Computed values

| compound | space group | system | method | result |
|---|---|---|---|---|
| WMo2VS8 | P3m1 | antimony substitutional on sulfur (Sb_{S}) (site 4 of 8), 1 in 24 | TM | density of states within about 0.4 eV of the Fermi level 0.212 states/eV per atom; spin polarisation near the Fermi level 7.07 %; net spin moment of the cell 1.854 μB; largest spin moment on one atom 0.513 μB |
| Ag7Al | P4/mmm | neutral vacancy on the aluminum sublattice (V_{Al}), 32-atom cell | r²SCAN | density of states within about 0.4 eV of the Fermi level 0.284 states/eV per atom |
| LaCu4P3 | P4/mmm | neutral Cu vacancy, 32-atom cell | GGA-PBEsol | density of states within about 0.4 eV of the Fermi level 0.365 states/eV per atom |
| Mg3ScZr2 | C2/m | Ti substituting for Zr (next to 3 Mg, 3 Sc and 6 Zr), 1 in 12 | HSE | density of states within about 0.4 eV of the Fermi level 0.721 states/eV per atom |